Within r2SCAN ΔSCF on r2SCAN+rVV10 geometries, a surface W atom (bonded to 10 W, and to O of the adsorbate; 0.1 Å above the adsorbate-free surface's top heavy atom; one of 3 alike) beside intact adsorbed EtCOOH on pristine W(110) (surface coverage 0.88 nm⁻²) (remark: its lab check passed, but had no case like this) is found to have a BE(W 4f7/2) relative to the Fermi edge with single-line experimental calibration of 31.38 eV, a W 4f7/2 chemical shift referenced to the substrate's own W 4f7/2 line of -0.01 eV, a W 4f7/2 initial-state shift vs. the substrate line of 0.16 eV and a W 4f7/2 XPS shift due to final-state effects, measured from the substrate's own peak of -0.17 eV.